First-principles data

DFT (PBE) gives LiCoAl2 (Fm-3m) a ΔE_f of -0.38 eV atom⁻¹.
r²SCAN+rVV10 predicts that BaCu2As4 (Fddd) has a ΔE_f of -0.47 eV atom⁻¹.
r²SCAN+rVV10 predicts that potassium metasilicate (K2SiO3) (C2/m) has a ΔE_f of -2.45 eV atom⁻¹. Experiment gives K2SiO3 (phase not stated) a formation enthalpy of -1545.1 kJ/mol (298 K).
r2SCAN meta-GGA predicts that Pt4Sn3Bi2 (P63/mmc) has a ΔE_f of -0.45 eV atom⁻¹.
r2SCAN meta-GGA predicts that TcGaGe (I4mm) has a ΔE_f of -0.26 eV atom⁻¹.
DFT (PBE) gives MgMn4O5 (I-4m2) a ΔE_f of -1.62 eV atom⁻¹.
r2SCAN meta-GGA predicts that CePt4Al4 (I4/mmm) has a ΔE_f of -1.11 eV atom⁻¹.
r²SCAN+D4 predicts that nitrosyl iodide (NOI) (Pmc21) has a ΔE_f of 0.28 eV atom⁻¹.
r2SCAN meta-GGA gives titanite-type CaGe2O5 (C2/c) a ΔE_f of -2.28 eV atom⁻¹.
r²SCAN+rVV10 gives Sr2ZnSb2 (Pmma) a ΔE_f of -0.98 eV atom⁻¹.
DFT (PBE) gives Li3YSc2Si3 (Amm2) a ΔE_f of -0.59 eV atom⁻¹.
r2SCAN meta-GGA gives Ta2NiC2 (Immm) a ΔE_f of -0.01 eV atom⁻¹.
r²SCAN+rVV10 predicts that molybdenum tribromide (MoBr3) (R-3c) has a ΔE_f of -0.67 eV atom⁻¹. In experiments on MoBr3 (phase not stated), the formation enthalpy is -284 kJ/mol (298 K).
r2SCAN meta-GGA predicts that TiNbSi (P4/nmm) has a ΔE_f of -0.66 eV atom⁻¹.
DFT (PBE) gives strontium selenite (SrSeO3) (P21/c) a ΔE_f of -1.89 eV atom⁻¹. In experiments on SrSeO3 (phase not stated), the formation enthalpy is -250.4 kcal/mol (298 K).
r2SCAN meta-GGA predicts that PbHgO2 (R-3m) has a ΔE_f of -0.75 eV atom⁻¹.
r2SCAN meta-GGA gives Ti3Ta5V16 (P-43m) a ΔE_f of -0.03 eV atom⁻¹.
rev-vdW-DF2 gives Cs2TiBr6 (Fm-3m) a ΔE_f of -1.59 eV atom⁻¹. As measured, it has a formation enthalpy of -1553 kJ/mol.
r2SCAN meta-GGA predicts that Na2Ca3Si3O10 (C2/c) has a ΔE_f of -3.07 eV atom⁻¹.
r²SCAN+D4 gives Zr2Te3Cl4 (Cm) a ΔE_f of -1.54 eV atom⁻¹.
r²SCAN+rVV10 gives Na2BaSe2 (P-3m1) a ΔE_f of -1.70 eV atom⁻¹.
r2SCAN meta-GGA gives Lu5Ni2Bi (I4/mcm) a ΔE_f of -0.47 eV atom⁻¹.
r²SCAN+D4 predicts that niobium triiodide (NbI3) (C2/m) has a ΔE_f of -0.59 eV atom⁻¹.
r2SCAN meta-GGA predicts that ZrRe2Si6 (I4/mmm) has a ΔE_f of -0.30 eV atom⁻¹.